Simulation summary

HSE06 on r2SCAN+rVV10 geometries predicts that a free-standing (100) film of 8 cation layers cut from polar orthorhombic (Pca21) ZrO2 (polar axis c, bare) (remark: not checked against measurements; the k-mesh can miss a band edge) has an electron affinity (from the bulk band edge, mean of both faces) of 3.04 eV.

one-shot HSE06 on r2SCAN+rVV10 orbitals and geometries predicts that a free-standing (101) slab of tetragonal (P42/nmc) HfO2 with 5 cation layers (3 adsorbed H2O per face per 45 Å² surface unit cell, indices based on a 3.6 × 3.6 × 5.2 Å unit cell) (remark: not checked against measurements; it may have no barrier to the lower form; sensitive to the arrangement of H; only metastable; the k-mesh can miss a band edge) has an electron affinity (from the bulk band edge, mean of both faces) of 0.79 eV.

r2SCAN+rVV10 gives a free-standing (101) film of 6 cation layers cut from rutile (P42/mnm) SnO2 (at -2% biaxial strain, bare) (remark: not checked against measurements; the k-mesh can miss a band edge) an electron affinity (from the bulk band edge, mean of both faces) of 5.90 eV.

one-shot HSE06 on r2SCAN+rVV10 orbitals and geometries predicts that a polar o-phase (Pca21) Hf0.5Zr0.5O2 (010) film with 6 layers of metal ions and vacuum on both sides (polar c axis, layer-by-layer Hf/Zr ordering, 1 adsorbed HF per face per 27 Å² surface unit cell) (remark: not checked against measurements; sensitive to the arrangement of H; the k-mesh can miss a band edge) has an electron affinity (from the bulk band edge, mean of both faces) of 3.25 eV.

one-shot HSE06 on r2SCAN+rVV10 orbitals and geometries gives a free-standing (110) film of 5 cation layers cut from cubic (fluorite, Fm-3m) CeO2 (bare) (remark: not checked against measurements; one-shot gaps come out too wide in this compound; the k-mesh can miss a band edge) an electron affinity (from the bulk band edge, mean of both faces) of 1.57 eV.

one-shot HSE06 on r2SCAN+rVV10 orbitals and geometries predicts that a free-standing (10-10) film of 6 cation layers cut from wurtzite (P63mc) AlN (2×1 cell, with 2 H2O taken up on each face per 31 Å² cell) (remark: not checked against measurements; sensitive to the arrangement of H; the k-mesh can miss a band edge) has an electron affinity (from the bulk band edge, mean of both faces) of 2.03 eV.

one-shot HSE06 on r2SCAN+rVV10 orbitals and geometries gives a free-standing (01-12)-cut membrane of corundum-structured Al2O3 (R-3c) comprising 8 cationic layers (1 adsorbed H2O per face per 24 Å² surface unit cell, indices based on a 4.8 × 4.8 × 13.0 Å unit cell) (remark: not checked against measurements; sensitive to the arrangement of H; the k-mesh can miss a band edge) an electron affinity (from the bulk band edge, mean of both faces) of -0.28 eV.

r2SCAN+rVV10 predicts that a free-standing (01-12)-cut membrane of corundum-structured Ga2O3 (R-3c) comprising 10 cationic layers (indexed with a = 5.0 Å, b = 5.0 Å, c = 13.4 Å, no adsorbates) (remark: not checked against measurements; the k-mesh can miss a band edge) has an electron affinity (from the bulk band edge, mean of both faces) of 3.83 eV.